Computed values

* Al4 Ba1 O8 Sr1 in Imm2, no. 44: RS-DDH theoretical largest Eg near the Fermi energy 7.695 eV, theoretical HOMO-LUMO energy gap ΔEHL 7.695 eV
* epsilon-FeSi in P2_13, no. 198, point defect Sn_Fe, 12.5% Sn: LDA (remark: doubtful: the moment doesn't fit the electron count, so bands are partly filled on this k-mesh) net μ_spin per cell 1.803 Bohr magnetons, maximum local spin moment 0.409 Bohr magnetons
* Fe2 Mn1 Ni3(100) in C2/m, no. 12, 7.4 Å film: SOGGA net magnetic moment μ 1.86 μB/atom
* Br1 Ca1 I2 K1 in P2_1/m, no. 11: HSE06 theoretical smallest valence-to-conduction band gap at the same k-point 5.149 eV